NaCuSe in Cmcm, No. 63, under an applied pressure of 8 GPa
functional: HSE06
computed E_gap: 2.27 eV